TiN (100), bare, H2 adsorbed on a full inhibitor layer of 3-hexyne (bound by hexyne → C6H9* + ½ H2; 2.8 per nm²), surface cell area 1.78 nm² / r2SCAN+rVV10 / shortest distance from the molecule's H to the surface's Ti: 2.21 Å / net Bader charge of the adsorbed molecule: -0.02 e